First-principles data

crystal	space group	functional	calculated band gap [eV]
Nb$_2$S$_9$	P-1, no. 2	GW (G0W0 from r2SCAN)	2.19
BaV2F8	C2/m	HSE06 hybrid DFT	3.59
ZnGaPS	R3m	HSE06 hybrid DFT	2.78
Ra$_2$GdCu$_2$CoO$_7$	Pmmm, no. 47	r2SCAN+U	0.34
CsNaV$_2$O$_6$	C2/c, no. 15	HSE06 hybrid DFT	4.52
Sr$_3$SnSe$_4$	P4/mmm, no. 123	HSE06 hybrid DFT	1.00
SrSn(SO$_4$)$_2$	P-3, no. 147	HSE06 hybrid DFT	4.88
BiCuO$_3$	Pnma, no. 62	GW (G0W0 from r2SCAN)	1.44